Q: What does LDA give for MoVGe4 (#12)?
A: The DOS within ~0.2 eV of EF is 0.407 states/eV per atom.

Task: estimate the PET-OMat-S (machine-learned potential) result for Mn2GaB6 (R-3m).
Answer: average volume per atom 8 Å³/atom

Task: estimate the r²SCAN0 result for Ga3InP3As (#160) (-1.5% equibiaxial strain in (0001)).
Answer: calculated smallest valence-to-conduction band gap at the same k-point 2.120 eV

Q: What does LDA give for Na2YBiSe4 (P2/m) (remark: doubtful: it includes the strain energy of another functional's geometry)?
A: The formation enthalpy is -1.2 eV atom⁻¹.

Task: estimate the MACE-MPA-0 (machine-learned potential) result for Nb2Mg3O8 (#12) (uniaxial [001] strain of -4.5%).
Answer: strain-induced change in total energy 11.51 meV/atom and axial stress under uniaxial loading (tensile positive) -6.528 GPa

Q: What does PBEsol give for SnAu4 (#87)?
A: The DOS within ~0.4 eV of EF is 0.303 states/eV per atom and the ω_max(Γ) of the simulation cell is 122.7 cm⁻¹.

Q: What does HSEsol give for Al2Ru (#139) (under uniaxial strain of -2.25% in the [110] direction, other dimensions fixed)?
A: The strain-induced change in total energy is 9.055 meV/atom and the axial stress under uniaxial loading (tensile positive) is -9.615 GPa.

Task: estimate the r²SCAN+D4 result for Ag3LiCs2F6 (#5) (remark: doubtful: it includes the strain energy of another functional's geometry).
Answer: formation enthalpy -2.0 eV atom⁻¹

Q: What does SCAN+rVV10 give for AlGa3As2Sb2 (#25)?
A: The formation enthalpy is -0.2 eV atom⁻¹.

Q: What does evGW0@PBEsol give for BiBa4Te2Br (#139)?
A: The calculated E_gap is 1.3 eV.

Q: What does rVV10 give for OsHBr6 (C2/m)?
A: The formation enthalpy is -0.4 eV atom⁻¹.

Task: estimate the optPBE-vdW result for SnSc4C2Se (#187).
Answer: DOS within ~0.2 eV of EF 0.249 states/eV per atom

Q: What does r²SCAN+rVV10 give for W3Se2Te4 (P-6m2) (-2.4% uniaxial strain along [0001], other dimensions held)?
A: The mean NN distance is 2.658 Å, the minimum first-shell coordination distance d_min of Te is 2.705 Å and the maximum distance from Te to its first-shell neighbors is 2.706 Å.

Task: estimate the RS-DDH+SOC result for Sr2HfSe4 (Pbam).
Answer: calculated smallest valence-to-conduction band gap at the same k-point 1.970 eV

Task: estimate the PBEsol result for Y2N (#164).
Answer: ρ0λ within the basal plane 10.32 10⁻¹⁶ Ω m² and ρ × λ parallel to the c axis 18.61 10⁻¹⁶ Ω m²

Task: estimate the PBEsol result for Zn3BeS4 (#215).
Answer: directionally averaged hole effective mass (harmonic mean) 0.454 m₀, modulus of rigidity (Hill average) 40.12 GPa, Hill-averaged Young's modulus 103.8 GPa, c11 117.8 GPa and c12 66.60 GPa

Task: estimate the MVS result for RaSnCl3F3 (P1).
Answer: conduction-band effective mass 0.68 m₀

Q: What does r2SCAN give for LiFeZr2O6 (R3)?
A: The average volume per atom is 12 Å³/atom.

Task: estimate the PET-MAD-S 1.6 (machine-learned potential) result for VNb7 (#139).
Answer: bulk modulus B0 118 GPa

Task: estimate the r2SCAN result for In3P2As (#164).
Answer: calculated E_gap 0.0 eV

Task: estimate the PET-OMat-S (machine-learned potential) result for Y4C2SbP (#187).
Answer: c44 42.94 GPa, isotropic Poisson ratio (VRH) 0.289, isotropic aggregate VP 5.096 km s⁻¹, shear sound speed (polycrystalline) 2.778 km s⁻¹ and ΘD (elastic) 334.6 K

Q: What does PET-MAD-S 1.6 (machine-learned potential) give for AgLaN (#129)?
A: The c44 is 40.16 GPa, the isotropic Poisson ratio (VRH) is 0.269, the isotropic aggregate VP is 4.459 km s⁻¹, the shear sound speed (polycrystalline) is 2.508 km s⁻¹ and the ΘD (elastic) is 314.4 K.

Task: estimate the PBEsol result for ZrTa2CN2 (I4mm) (remark: without LO-TO splitting).
Answer: top zone-centre optical mode 651 cm⁻¹

Task: estimate the PET-OMat-S (machine-learned potential) result for In3BAsSb3 (#160).
Answer: lowest zone-center optical phonon frequency (negative if imaginary) 31.28 cm⁻¹